Calculated properties

Calculations on anti-Ruddlesden-Popper OSb₂Sr₄ with r2SCANh yield a mean atomic volume of 31 Å³ per atom. With r2SCAN+rVV10, we obtain for the (02-21) surface of Na2Sn2Br3Cl3 (space group R3) a specific surface energy of 0.2 J m⁻².